First-principles data

## bare AlN(10-10), surface Al atom (bonded to 3 N, and to O of the adsorbate; level with the adsorbate-free surface's top heavy atom) beside intact adsorbed MoO2Cl2, coverage 1.08 per nm²
r2SCAN ΔSCF on r2SCAN+rVV10 geometries results
remark: its lab check passed, but had no case like this; partly dissociated, with a bond stretched by over 18%; its calibration, in a metal, may not carry over; at best metastable, as a reacted form is lower
Al 2p3/2 BE (vs. E_vac of the adsorbate-free surface, one-point calibration to experiment): 77.85 eV

## the gas-phase reaction ZnEt2(NHMe2) → ZnEt2 + HNMe2
a collision-limit estimate on ωB97M-V//PBE0-D3(BJ) results
remark: not checked against measurements; at the collision or kT/h limit
upper bound on log10(k∞/s⁻¹) at 200 °C: 13.0

## O vacancy in the vicinity of the a-InGaZnO4/a-SiO2 interface, 1.6 Å from interface 1 in a-SiO2, coordinated by 2 Si and 1 Zn
HISS results
remark: one site in one model; a metastable level in HSE06; a nearby site is lower; a lower state of another sort isn't counted; the same calculation in HSE06 missed its lab check
E(+1/0) − EV, with EV of amorphous InGaZnO4: 1.82 eV

## P21/c monoclinic phase of ZrO2 with La dopants on 6.25% of cation sites and Ta co-dopants on 6.25%, stress-free, Zr28La2Ta2O64 SQS supercell, one configuration
DFT-LDA results
remark: not checked against measurements
mean high-frequency relative permittivity: 5.34

## the reaction SiCl3CH2CHCH2* → CH2CHCH2* + SiCl3* on Si-terminated NiSi2(111)
optB88-vdW//rev-vdW-DF2 results
remark: the same calculation in rev-vdW-DF2 missed its lab check
activation energy (Ea) relative to the adsorbed reactant state: 1.42 eV
Ea,app (from the gas-phase reactant): 0.16 eV

## gas-phase dissociative electron attachment e⁻ + GeH2MeCl → GeH2Cl⁻ + CH3
PBE0-D3(BJ)//ωB97X-D3(BJ) results
remark: not checked against measurements
thermodynamic threshold energy at 0 K: 1.06 eV

## OH/H-terminated Si(100)-(2×1) (one of each per dimer, all OH on the same side of the dimer row), band of the symmetric Si-C stretch of CH3 bonded to Si (mixed with the symmetric Si-O stretch of O bonded to two Si; rock of CH3 bonded to Si; one mode per cell) at the reacting site after the step O-H* + SiMe3(NMe2) → O-SiMe3* + HNMe2, 1.2 nm² supercell
rev-vdW-DF2 results
remark: not checked against measurements; the product may have lower forms
infrared intensity per cell for polarization perpendicular to the surface: 1.3 km/mol

## the gas-phase dissociation WCl3(NH2)⁻ → WCl3⁻ + NH2
ωB97M-V//ωB97X-D3(BJ) results
remark: not checked against measurements
E_diss at 0 K: 3.76 eV